| crystal | symmetry | functional | remark | E_mix (ref. SeO2 and TeO2, both P42/mbc) [meV atom⁻¹] |
|---|---|---|---|---|
| Te5Se3O16 | Pm | r²SCAN+D4 | doubtful: the cell and its end members may not have kept one structure | -6.107 |